Calculated properties

With r²SCAN+rVV10, we obtain for Pb3TiO5 (space group P21) a mass density of 8.02 g/cm^3, a formation energy with respect to competing phases of 47 meV atom⁻¹ and a cohesive energy of the solid of 5.13 eV/atom. Calculations on L10 CdPt with r²SCAN yield a mass density of 14.98 g/cm^3, a formation energy with respect to competing phases of -59 meV atom⁻¹ and a density of states at the Fermi energy of 0.25 per eV per atom. Calculations on AlLa₃O₆ (space group Cmc2₁, No. 36) with r²SCAN yield a mass density of 5.76 g/cm^3, a formation energy with respect to competing phases of 23 meV atom⁻¹ and a cohesive energy of the solid of 6.87 eV/atom. Calculations on PuPb3 (space group Pm-3m) with r²SCAN yield a mass density of 12.50 g/cm^3, a formation energy with respect to competing phases of -73 meV atom⁻¹, a cohesive energy of the solid of 3.28 eV/atom and a density of states at the Fermi energy of 1.18 per eV per atom. In experiments on PuPb3 (Pm-3m), the density is 12.86 g/cm³ (probably ordered AuCu3 type, X-ray). With r²SCAN, we obtain for ScNb3C4 (space group Cmmm) a mass density of 6.74 g/cm^3, a formation energy with respect to competing phases of -5 meV atom⁻¹, a cohesive energy of the solid of 7.44 eV/atom and a density of states at the Fermi energy of 0.29 per eV per atom. With r²SCAN, we obtain for Γ phase (Zn₉Fe₄) a mass density of 7.67 g/cm^3, a formation energy with respect to competing phases of -9 meV atom⁻¹, a cohesive energy of the solid of 2.47 eV/atom and a density of states at the Fermi energy of 0.30 per eV per atom. With rev-vdW-DF2, we obtain for GeAs₃Se₆ (space group R3, No. 146) a mass density of 4.76 g/cm^3, a formation energy with respect to competing phases of 94 meV atom⁻¹ and a density of states at the Fermi energy of 0.41 per eV per atom. With r²SCAN, we obtain for C40 TaSi₂ (space group P6₄22, No. 181) a mass density of 9.11 g/cm^3, a formation energy with respect to competing phases of -104 meV atom⁻¹, a cohesive energy of the solid of 6.22 eV/atom and a density of states at the Fermi energy of 0.31 per eV per atom. Measurements on it find a density of 9.14 g/cm³ (hexagonal, theoretical density). With r²SCAN+rVV10, we obtain for CuSbS₃ (space group Cc, No. 9) a mass density of 4.14 g/cm^3, a formation energy with respect to competing phases of 162 meV atom⁻¹ and a cohesive energy of the solid of 3.36 eV/atom. Calculations on Er₆C₃Te₂ (space group C2/m, No. 12) with r²SCAN yield a mass density of 8.70 g/cm^3, a formation energy with respect to competing phases of -5 meV atom⁻¹ and a density of states at the Fermi energy of 0.29 per eV per atom. Calculations on TaBa₂O₄ (space group I4/mmm, No. 139) with r²SCAN yield a mass density of 7.70 g/cm^3, a cohesive energy of the solid of 6.39 eV/atom and a density of states at the Fermi energy of 0.29 per eV per atom. Calculations on Ir₃MgSc₂ (space group P3̄m1, No. 164) with r²SCAN yield a mass density of 12.01 g/cm^3, a formation energy with respect to competing phases of -2 meV atom⁻¹, a cohesive energy of the solid of 6.08 eV/atom and a density of states at the Fermi energy of 0.32 per eV per atom. With r²SCAN+rVV10, we obtain for epsilon-V₄Ag₂O₁₁ a mass density of 4.98 g/cm^3, a formation energy with respect to competing phases of -1 meV atom⁻¹ and a cohesive energy of the solid of 5.53 eV/atom. With r²SCAN+rVV10, we obtain for BiTl₂Ca (space group P4/mmm, No. 123) a mass density of 9.33 g/cm^3, a formation energy with respect to competing phases of 25 meV atom⁻¹, a cohesive energy of the solid of 2.81 eV/atom and a density of states at the Fermi energy of 0.30 per eV per atom. With r²SCAN+U, we obtain for orthorhombic perovskite GaTbO₃ a mass density of 8.33 g/cm^3 and a formation energy with respect to competing phases of 24 meV atom⁻¹. Calculations on HgAg₂GeSe₂S₂ (space group C2, No. 5) with r²SCAN+rVV10 yield a mass density of 6.15 g/cm^3, a formation energy with respect to competing phases of 21 meV atom⁻¹ and a cohesive energy of the solid of 3.09 eV/atom. Calculations on TaNb2Mo2 (space group I4/mmm) with r²SCAN yield a mass density of 10.97 g/cm^3, a formation energy with respect to competing phases of -6 meV atom⁻¹, a cohesive energy of the solid of 6.56 eV/atom and a density of states at the Fermi energy of 0.68 per eV per atom. Calculations on MoTi₄Te₄ (space group I4/m, No. 87) (no spin) with r²SCAN+rVV10 yield a mass density of 6.92 g/cm^3, a cohesive energy of the solid of 4.70 eV/atom and a density of states at the Fermi energy of 0.722 per eV per atom. With r²SCAN+rVV10, we obtain for GaSb a mass density of 5.59 g/cm^3, a formation energy with respect to competing phases of -206 meV atom⁻¹ and a cohesive energy of the solid of 3.12 eV/atom. Experimentally, it has a density of 5.6137 g/cm³ (single crystal, 298 K) and a cohesive energy of 138.6 kcal/mol. Calculations on ZnSb₂O₄ (space group P4₂/mbc, No. 135) with r²SCAN yield a mass density of 5.68 g/cm^3, a formation energy with respect to competing phases of -8 meV atom⁻¹ and a cohesive energy of the solid of 4.04 eV/atom. With r²SCAN+D4, we obtain for GeSiSe3 (space group C2/m) a mass density of 4.40 g/cm^3 and a formation energy with respect to competing phases of 59 meV atom⁻¹. With r²SCAN+U, we obtain for Ni₂BaF₆ (space group P3̄1m, No. 162) a mass density of 4.48 g/cm^3 and a formation energy with respect to competing phases of 28 meV atom⁻¹. With r²SCAN, we obtain for Pd2Ga3 (space group P-3m1) (no spin) a mass density of 8.63 g/cm^3, a cohesive energy of the solid of 3.88 eV/atom and a density of states at the Fermi energy of 0.28 per eV per atom. Calculations on V6MnGa (space group Pm-3) with r²SCAN yield a mass density of 6.77 g/cm^3, a formation energy with respect to competing phases of 27 meV atom⁻¹, a cohesive energy of the solid of 4.42 eV/atom and a density of states at the Fermi energy of 0.55 per eV per atom. Calculations on Ba4Ir2O9 (space group P-3m1) with r²SCAN yield a mass density of 7.50 g/cm^3, a formation energy with respect to competing phases of 25 meV atom⁻¹, a cohesive energy of the solid of 5.27 eV/atom and a density of states at the Fermi energy of 0.17 per eV per atom. Calculations on hexagonal Nb₅Si₃ with r²SCAN yield a mass density of 7.02 g/cm^3, a formation energy with respect to competing phases of 107 meV atom⁻¹, a cohesive energy of the solid of 6.40 eV/atom and a density of states at the Fermi energy of 0.51 per eV per atom. When it is measured, the density is 7.05 g/cm³ (hexagonal, stabilized by carbon, nitrogen and boron). Calculations on Pt3Au2 (space group R-3m) with r²SCAN yield a mass density of 20.20 g/cm^3, a formation energy with respect to competing phases of 37 meV atom⁻¹, a cohesive energy of the solid of 4.71 eV/atom and a density of states at the Fermi energy of 1.03 per eV per atom. With r²SCAN, we obtain for Li2BaSi (space group Pmmn) a mass density of 3.01 g/cm^3, a formation energy with respect to competing phases of -19 meV atom⁻¹, a cohesive energy of the solid of 2.81 eV/atom and a density of states at the Fermi energy of 0.08 per eV per atom. As measured, Li2BaSi (Pmmn) has a density of 2.95 g/cm³ (experimental). Calculations on MnGa2Se4 (space group I-4) with r²SCAN yield a mass density of 4.81 g/cm^3, a formation energy with respect to competing phases of -16 meV atom⁻¹ and a cohesive energy of the solid of 3.51 eV/atom. With r²SCAN, we obtain for AlZnNi₃Y (space group P6̄2m, No. 189) a mass density of 6.78 g/cm^3, a formation energy with respect to competing phases of 5 meV atom⁻¹, a cohesive energy of the solid of 4.36 eV/atom and a density of states at the Fermi energy of 0.44 per eV per atom. Calculations on Ni4P3S5 (space group R3) with r²SCAN yield a mass density of 4.67 g/cm^3, a formation energy with respect to competing phases of 54 meV atom⁻¹, a cohesive energy of the solid of 4.03 eV/atom and a density of states at the Fermi energy of 0.31 per eV per atom. With r²SCAN+rVV10, we obtain for AlGeSe₃ (space group P3̄1m, No. 162) a mass density of 4.76 g/cm^3, a formation energy with respect to competing phases of 12 meV atom⁻¹ and a cohesive energy of the solid of 3.81 eV/atom.